Calculated properties

When a free-standing 2D crystal of AgP2BiSe6 (space group R-3, No. 148) (4 layers) is calculated with DFT (LDA), the E_vac − E_CBM is 4.49 eV. When the GaPO4 (100) surface (space group I-4, No. 82) (10.0 Å film) is calculated with PET-OMat-S+D3(BJ) (machine-learned potential), the γ_surf is 0.97 J m-2.